Simulation summary

Within r²SCAN+SOC, BaAu2Si2 (I4/mmm) is found to have a ΔHf of -0.48 eV atom⁻¹. Within r²SCAN+rVV10, Fe2InPb (Imm2) (remark: doubtful: it includes the strain energy of another functional's geometry) is found to have a ΔHf of 0.17 eV atom⁻¹. Mg2HgZn5Se8 (P3m1) was studied in PBEsol+D3(BJ), where its ΔHf equals -0.62 eV atom⁻¹. LuOI (P4/nmm) was studied in r²SCAN+D3(BJ), where its ΔHf equals -3.08 eV atom⁻¹.